DFT results

Crystal	Space group	System	Functional	Remark	Result
reaction cyclo[C(CC)CHCHCHCH]* → CHCHCHCHCCC* on Mo(110) precovered with 10.7 O per nm²	-	A = 1.12 nm²	rev-vdW-DF2	not checked against measurements; the layer rearranges into a higher form than its reference, and a lower one may exist; the layer has a lower arrangement that the search missed	energy of reaction with all species adsorbed separately 0.55 eV
wurtzite-type AlN with calcium substituted on 8.33% and zirconium on 8.33% of the cation sites	-	(0001) thin film, in-plane biaxial strain -3%, one Al₄₀Ca₄Zr₄N₄₈ quasirandom supercell, homogeneous ferroelectric switching along the path through the planar h-BN-like configuration	GGA-PBEsol	not checked against measurements	activation barrier for ferroelectric switching 544.7 meV per formula unit; energy offset of the reversed-polarization state from the starting state, without dopant migration 17.5 meV per formula unit; ½ΔP on switching, c-axis component 137.7 μC/cm2
amorphous Ru48Si12O40	-	melt-quenched	GGA-PBEsol	its elements have begun to separate, so it may depend on the cell's size; not fully relaxed; a learned potential made the glass	typical nearest-neighbour Si–Si separation 2.90 angstrom; typical d(Si–nearest O) 1.61 angstrom; typical d(Si–nearest Ru) 3.24 angstrom; typical nearest-neighbour O–O separation 2.59 angstrom; typical d(O–nearest Ru) 2.09 angstrom; typical nearest-neighbour Ru–Ru separation 2.48 angstrom
InGaZnO4	P2/m	W on In's site next to a vacancy of Ga, Ga and Zn ordered in rows, charge -1, spin 1/2, on the In site with 6 O at a mean 2.19 Å, about C1 symmetry, nucleus: Ga with 5 O at 1.79 to 2.14 Å, 3.62 Å from the atom with the most spin	PBEsol on HSE06 geometries	sensitive to the k-mesh; the isotropic part lacks core polarization	Fermi contact term for ⁶⁹Ga 25.3 MHz; Ga-69 dipolar hyperfine constant A_dip (A∥ = A_iso + 2A_dip) 1.63 MHz